| Formula | Symmetry | Case | Theory | Remark | Result |
|---|---|---|---|---|---|
| gas-phase abstraction from HfCl4 by GeH3 to form HfCl3 and GeH3Cl | - | - | r²SCAN-D4//ωB97X-D3(BJ) | the same calculation in ωB97M-V missed its lab check on activation energies; the saddle lies below the separated products; a lower saddle may exist; strong spin-orbit coupling is left out | activation enthalpy at 298 K (from separated reactants, doublet path) 72.9 kJ/mol |
| amorphous oxide with a metal composition of In:Ga:Zn = 2:1:2 | - | O atom (bonded to 1 In, 1 Ga and 1 Zn; 3.42 Å from the defect) at an O vacancy holding one H (charge +1; as H on metal; the missing O was bonded to 1 In and 3 Zn; nearest metals Zn at 1.9 Å, Zn at 2.3 Å, Zn at 2.5 Å, In at 2.8 Å and Zn at 3.8 Å) | HSE06 on r²SCAN geometries | such values missed their lab check; a learned potential made the glass | quadrupole coupling C_Q of ¹⁷O 5.32 MHz |
| bixbyite In2O3(001) capped with amorphous Al2O3 | - | Al atom (bonded to 4 O at 1.75 to 1.84 Å; 1.9 Å from the defect's centre; 0.9 Å into the amorphous Al2O3 from the interface) at an O vacancy (charge 0; 0.1 Å into the amorphous Al2O3 from the interface) in a stack | PBEsol ΔSCF on HSE06 geometries | atoms' shifts narrowly missed their lab check; one small model of the interface; includes a wider rearrangement of the stack; the frozen core made Al's shifts 12% off in test molecules | core-level Al 2p binding-energy shift (relative to the mean line inside the amorphous Al2O3 without the defect) -0.17 eV; initial-state part of the Al 2p shift (relative to the mean line inside the amorphous Al2O3 without the defect) 0.04 eV; final-state (screening) part of the Al 2p shift (relative to the mean line inside the amorphous Al2O3 without the defect) -0.21 eV |
| the aqueous cleavage of the Ta-O bond of TaO(OH)2-OTaO(OH)2 (a cluster model of Ta2O5) by OH⁻ | - | 6 further explicit waters, etchant at 1 mol/L, hydrolysis | LC-ωPBE-D3(BJ)/SMD//B3LYP-D4 | this method missed its lab check; the metal has fewer neighbors than in many solids, so may react far more easily than its film; the metal may hold too few waters; ωB97M-V's barriers on metals are below measured ones; forms with a further bridge, which can be much lower, were left out | Gibbs energy barrier at 25 °C (largest rise from the reactants or any minimum reached first) 59.8 kJ/mol; log10 of the Eyring rate per bond in s⁻¹ (25 °C, 1 mol/L of etchant) 2.3 |
| wurtzite GaN | P63mc | Au on Ga's site, charge +1, spin 3/2, about C3v symmetry, nucleus: Ga with 4 N at 1.93 to 1.96 Å, 3.25 Å from the atom with the most spin, mean of 3 alike | hybrid DFT (HSE06) | the isotropic part lacks core polarization | principal ⁶⁹Ga hyperfine value (smallest in size) -15.2 MHz; principal ⁶⁹Ga hyperfine value (middle in size) -17.5 MHz; principal ⁶⁹Ga hyperfine value (largest in size) -18.1 MHz |
| an extra N atom in amorphous Ru80P20 | - | mean over cells, no tunneling | RPBE + harmonic transition-state theory on rescaled r²SCAN geometries and vibrations | not checked against measurements; for H in metallic glasses such barriers are mostly above the measured ones; a learned potential made the glass; may be off by several orders of magnitude | log10 of the diffusivity in m²/s (25 °C) -26.7; log10 of the diffusivity in m²/s (100 °C) -22.7; log10 of the diffusivity in m²/s (400 °C) -15.5 |
| gas-phase silylation YCp3 + SiH4 → Y(SiH3)Cp2 + CpH | - | - | ωB97X-D3(BJ) | - | reaction entropy at 298 K and 1 bar 89.2 J/(mol K); zero-point contribution to the reaction enthalpy -0.1 kJ/mol |
| NiSi | Pnma | P migration by the interstitial mechanism, at rest P takes a site of Si and pushes that atom out, at the highest saddle for diffusion along [010], P next to 4 Si and 6 Ni | DFT (r2SCAN) | - | vibrational energy ħω of P in the fixed host (lowest of three modes) 38 meV; vibrational energy ħω of P in the fixed host (middle of three modes) 44 meV; vibrational energy ħω of P in the fixed host (highest of three modes) 47 meV |
| sublimation Sn3(Me)6S3(s) → Sn3(Me)6S3(g) | - | molecular crystal, space group P43212, 4 formula units per primitive cell | rev-vdW-DF2 | this method missed its lab check on differences between like compounds; probably too high, as the crystal has no thermal expansion or disorder | sublimation entropy at 298 K and 1 bar 239 J/(mol K) |
| C-type Y2O3 | - | diffusion of the Mg_Y-V_Y complex, path: the lowest for long-range travel, charge -4 | DFT (r2SCAN) | the pair may not be bound; a rival form or path lies close; not checked against measurements | migration volume (positive if pressure raises the barrier) -4.2 Å³; slope of the migration barrier with tensile biaxial strain in the (001) plane (minimum over orientations) -37 meV/%; slope of the migration barrier with tensile biaxial strain in the (001) plane (maximum over orientations) 191 meV/%; slope of the migration barrier with tensile strain under uniaxial stress along [110] (minimum over orientations) -52 meV/%; slope of the migration barrier with tensile strain under uniaxial stress along [110] (maximum over orientations) 104 meV/% |
| Ru(Me-amd)2(CO)2 adsorbed on Ru(0001) precovered with 1.3 Me-amd per nm² | - | 1.59 nm² cell, Me-amd: N,N'-dimethylacetamidinate | r²SCAN+rVV10//rev-vdW-DF2 | the same calculation in rev-vdW-DF2 missed its lab check on clean surfaces; the search may have missed a lower arrangement of the layer | adsorption energy (negative if bound) -4.97 eV; change in adsorption energy from the clean surface (positive if weaker) 0.55 eV |
| an extra B atom in amorphous W2N | - | in one cell, at the highest saddle of the easiest endless path, with nearby atoms W 2.05, W 2.12, W 2.14, W 2.17, W 2.21 Å away, without zero-point energy | DFT (r2SCAN) | not checked against measurements; for H in metallic glasses such barriers are mostly above the measured ones; a learned potential made the glass | activation energy of permeation (per atom, from α-rhombohedral B) 1.38 eV; activation energy of diffusion 3.48 eV |